First-principles data

Calculations on BiMn2 (P4/nmm, No. 129) with HSE (remark: not the ground state; doubtful) yield a frequency of the lowest Γ-point optical mode (negative values denote imaginary frequencies) of 46.30 cm-1.
With PET-MAD-S 1.6 (machine-learned potential), we obtain for Cs2GeP2 (Ibam, No. 72) ((100)-plane biaxial strain: -1.2%) a frequency of the lowest Γ-point optical mode (negative values denote imaginary frequencies) of 42.47 cm-1.